DFT results

Crystal & Symmetry & Case & Theory & Remark & Result \\
\hline
Ag2GaBO4 & I-4 & - & HSE03 & - & volume 11.3 A^3/atom \\
CoPt2Cu & I4/mmm & (100) surface, 7.6 Å film & r²SCAN & - & magnetic moment 0.68 μ_B/atom \\
Sr$_2$IrO$_3$ & Immm, orthorhombic & (100) slab, 3.6 Å thick film & vdW-DF-cx & - & surface energy per unit area 1.35 J m⁻² \\
Co$_2$Pd$_3$Pt$_5$Cu$_6$ & P1, triclinic & - & PET-OMat-S (machine-learned potential) & - & incompressibility 177 GPa \\
Ca$_4$Ag$_2$AuBi & R$\bar{3}$m, rhombohedral & - & HSE & - & volume 26.8 A^3/atom \\
Cs$_2$LiBiCl$_6$ & Fm$\bar{3}$m, cubic & zirconium at the bismuth position, on 1 of 4 sublattice sites & r²SCAN & - & net magnetic moment of the simulation cell (spin only) 0.999 Bohr magnetons; maximum site-projected spin moment 0.713 Bohr magnetons \\
RuPt$_8$ & I4/mmm, tetragonal & palladium at the platinum position (next to 10 Pt and 2 Ru), on 1 of 24 sublattice sites & HISS & - & near-Fermi-level density of states (DOS, window half-width ≈ 0.4 eV) 0.869 states/eV per atom \\
Cs$_2$LiCoC$_6$N$_6$ & Fm$\bar{3}$m, cubic & neutral nitrogen-on-carbon antisite, 32-atom simulation cell & TASK & - & calculated maximum gap around the Fermi energy 1.743 eV; calculated HOMO-LUMO energy gap ΔE$_{HL}$ 1.743 eV \\
D024 TiPt3 & P63/mmc & Au substituting for Pt (site 1 of 2), 1 in 24 & GAM & doubtful: it includes the strain energy of another functional's geometry & ΔE$_{sub}$ 1.09 eV \\
NpAl$_4$ & Imma, orthorhombic & (100) slab, 6.6 Å thick film & SOGGA & not the ground state; doubtful: the run may have ended in a false, metastable or unconverged electronic or spin state & magnetic moment 0.59 μ_B/atom \\
SrNi$_4$Ga$_2$ & I4/mcm, tetragonal & (101) slab, 10.5 Å thick film & HSE & - & near-Fermi-level density of states (DOS, window half-width ≈ 0.2 eV) 0.445 states/eV per atom \\
Ge$_3$Si & P$\bar{1}$, triclinic & neutral germanium-site vacancy (site 2 of 6), Si-rich environment, 32 atoms per supercell & r²SCAN & doubtful & formation enthalpy 2.64 eV \\